Calculated properties

Q: What does GFN1-xTB (tight binding) give for titanium triselenide (TiSe3) (space group Cmcm) (keeping the TiS3 lattice) (remark: doubtful: it relaxed to a cell whose proportions differ from the given one's by over 8%)?
A: The DOS within ~0.2 eV of EF is 0.254 states/eV per atom.

Q: What does r²SCAN+rVV10 give for Ca2Au2STeF2 (space group P4mm)?
A: The minimum optical phonon frequency ω_min at the Γ point (imaginary modes negative) is -93.83 1/cm.

Task: estimate the r2SCAN result for SrAg2GeO4 (space group I222).
Answer: a 5.974 angstrom, b-axis lattice constant 6.029 angstrom, lattice constant c 6.536 angstrom, D_calc 6.207 g/cm^3 and mean NN distance 2.002 angstrom

Q: What does PBEsol give for AuGeBi (space group P3m1)?
A: The atomic volume is 23 Å^3/atom.

Task: estimate the GW (G₀W₀@r²SCAN) result for platinum disulphide (PtS2) (space group R-3m).
Answer: computed bandgap energy 2.2 eV
Experimentally, PtS2 (P-3m1) has a band gap of 0.95 eV (layer-type structure).

Q: What does SCAN+rVV10 give for ScAgCu2F8 (space group I-4)?
A: The max. atomic spin moment ms is 0.804 μB.

Q: What does PBEsol give for Cu4PbSiS4Se2 (space group Cm)?
A: The DOS within ~0.4 eV of EF is 0.326 states/eV per atom.

Task: estimate the PET-MAD-S 1.6 (machine-learned potential) result for La3Cu2Ga4 (space group C2/m).
Answer: atomic volume 23 Å^3/atom